{"formula": "CdPbSe2 (cadmium lead selenide)", "sg": "P4/mmm, no. 123", "xc": "SCAN+rVV10", "density of states within about 0.2 eV of the Fermi level [states/eV per atom]": 0.137}
{"formula": "In2Ga2P3Sb", "sg": "R3m, no. 160", "xc": "AM05", "density of states within about 0.2 eV of the Fermi level [states/eV per atom]": 0.030}
{"formula": "K3P (potassium phosphide)", "sg": "P6/mmm, no. 191", "xc": "WC", "density of states within about 0.2 eV of the Fermi level [states/eV per atom]": 0.659, "mean Fermi velocity [10⁵ m/s]": 1.233}
{"formula": "ZrTiZn2Cu2In2", "sg": "P-4m2, no. 115", "xc": "GGA-PBEsol", "density of states within about 0.2 eV of the Fermi level [states/eV per atom]": 0.497, "shear modulus (Hill average) [GPa]": 42.11, "Young's modulus (Hill average) [GPa]": 112.9, "elastic constant C11 [GPa]": 188.4, "elastic constant C12 [GPa]": 63.62, "elastic constant C13 [GPa]": 101.1}
{"formula": "SbTe5", "sg": "P2/m, no. 10", "case": "(001) in-plane biaxial strain of +3%", "xc": "LDA", "density of states within about 0.2 eV of the Fermi level [states/eV per atom]": 0.616, "mean in-plane stress, positive in tension [GPa]": 1.040}
{"formula": "Zr2O", "sg": "Pnnm", "xc": "HSE", "density of states within about 0.2 eV of the Fermi level [states/eV per atom]": 0.280}
{"formula": "Nb4ZnC2S", "sg": "P-6m2, no. 187", "xc": "r²SCAN", "density of states within about 0.2 eV of the Fermi level [states/eV per atom]": 0.471}
{"formula": "intermetallic VIr3", "sg": "Pm-3m, no. 221", "case": "+3% [001] uniaxial strain, lateral dimensions fixed", "xc": "optB88-vdW", "density of states within about 0.2 eV of the Fermi level [states/eV per atom]": 0.610, "mean Fermi velocity [10⁵ m/s]": 4.516, "energy relative to the unstrained cell [meV/atom]": 19.59, "uniaxial stress, positive in tension [GPa]": 14.42}